{"compound": "rhombohedral SnZnRh4Sc2(10-10) slab", "space_group": "R-3m, rhombohedral", "system": "6.4 Å thick film", "method": "vdW-DF", "remark": "doubtful: it includes the strain energy of another functional's geometry", "surface energy γ [J/m²]": 1.7}
{"compound": "hexagonal AgNi2Co3(11-20) slab", "space_group": "P-6m2, hexagonal", "system": "7.6 Å thick film", "method": "EAM (force field)", "surface energy γ [J/m²]": 1.6}
{"compound": "tetragonal Au6NiPd(100) slab", "space_group": "I4/mmm, tetragonal", "system": "8.1 Å thick film", "method": "SevenNet-l3i5 (machine-learned potential)", "surface energy γ [J/m²]": 0.9}
{"compound": "Pt5Cu", "space_group": "C2/m", "system": "(100) surface, 11.6 Å film", "method": "HSE12s", "remark": "doubtful: it includes the strain energy of another functional's geometry", "surface energy γ [J/m²]": 1.9}
{"compound": "tetragonal SnSc3O(100) slab", "space_group": "P4/mbm, tetragonal", "system": "12.3 Å thick film", "method": "DFT-r2SCAN", "surface energy γ [J/m²]": 1.3}
{"compound": "tetragonal NiHfGe2(100) slab", "space_group": "P4/nmm, tetragonal", "system": "7.6 Å thick film", "method": "DFT-r2SCAN", "surface energy γ [J/m²]": 1.7}
{"compound": "tetragonal Ni2CoMo(100) slab", "space_group": "I4/mmm, tetragonal", "system": "8.7 Å thick film", "method": "DFT-r2SCAN", "surface energy γ [J/m²]": 3.0}
{"compound": "tetragonal CuPd2V(110) slab", "space_group": "P4/mmm, tetragonal", "system": "9.6 Å thick film", "method": "SevenNet-0 (machine-learned potential)", "surface energy γ [J/m²]": 1.5}
{"compound": "monoclinic InIrO4(001) slab", "space_group": "P2/c, monoclinic", "system": "5.3 Å thick film", "method": "DFT-PBEsol", "surface energy γ [J/m²]": 1.3}
{"compound": "tetragonal RuNiBaGe2(100) slab", "space_group": "I-4m2, tetragonal", "system": "6.1 Å thick film", "method": "SevenNet-l3i5 (machine-learned potential)", "surface energy γ [J/m²]": 0.9}
{"compound": "Au", "space_group": "Fm-3m", "system": "(10-10) surface, 11.1 Å film", "method": "PET-OMat-S (machine-learned potential)", "surface energy γ [J/m²]": 0.7, "lab value": "Au (Fm-3m): mean surface energy 1.41 J/m² (near melting point)"}
{"compound": "monoclinic In2CuSe3Cl(010) slab", "space_group": "Cm, monoclinic", "system": "8.2 Å thick film", "method": "r2SCAN+D3(BJ)-ATM", "remark": "doubtful: it includes the strain energy of another functional's geometry", "surface energy γ [J/m²]": 0.5}
{"compound": "SrCuIn3", "space_group": "I4mm", "system": "(100) surface, 6.7 Å film", "method": "DFT-r2SCAN", "surface energy γ [J/m²]": 0.8}
{"compound": "BaVAs2O8", "space_group": "C2/m", "system": "(100) surface, 8.2 Å film", "method": "CHGNet 0.3.0 (machine-learned potential)", "surface energy γ [J/m²]": 0.6}
{"compound": "Zr2ZnIn", "space_group": "P4/mmm", "system": "(110) surface, 8.6 Å film", "method": "DFT-PBEsol", "surface energy γ [J/m²]": 1.6}
{"compound": "KMnO4", "space_group": "Pnma", "system": "(001) surface, 7.4 Å film", "method": "HISS", "remark": "doubtful: it includes the strain energy of another functional's geometry", "surface energy γ [J/m²]": 0.1}
{"compound": "orthorhombic CuSbSe(010) slab", "space_group": "Pnma, orthorhombic", "system": "8.2 Å thick film", "method": "DFT-r2SCAN", "surface energy γ [J/m²]": 0.4}
{"compound": "monoclinic RbBS3(001) slab", "space_group": "P2_1/c, monoclinic", "system": "8.4 Å thick film", "method": "DFT-PBEsol", "surface energy γ [J/m²]": 0.3}
{"compound": "trigonal Pd2IrTe6(10-10) slab", "space_group": "P-31m, trigonal", "system": "18.5 Å thick film", "method": "MACE-MPA-0 (machine-learned potential)", "surface energy γ [J/m²]": 0.5}
{"compound": "ScCoTiSi2", "space_group": "C2/m", "system": "(010) surface, 7.7 Å film", "method": "GAM", "remark": "doubtful: it includes the strain energy of another functional's geometry", "surface energy γ [J/m²]": 2.6}
{"compound": "trigonal Sn6In2CuAu3(10-10) slab", "space_group": "P-3m1, trigonal", "system": "7.6 Å thick film", "method": "r2SCAN+D3(BJ)", "surface energy γ [J/m²]": 0.7}
{"compound": "hexagonal InRhLa(10-10) slab", "space_group": "P-62m, hexagonal", "system": "13.1 Å thick film", "method": "r2SCAN+D3(BJ)", "surface energy γ [J/m²]": 1.3}
{"compound": "tetragonal ordered Fe2Ga0.5Al2.5(110) slab", "space_group": "P4/mmm, tetragonal", "system": "4.1 Å thick film", "method": "SevenNet-0 (machine-learned potential)", "surface energy γ [J/m²]": 1.6}
{"compound": "rhombohedral Au3Sr(11-20) slab", "space_group": "R-3m, rhombohedral", "system": "4.7 Å thick film", "method": "AM05", "surface energy γ [J/m²]": 1.0}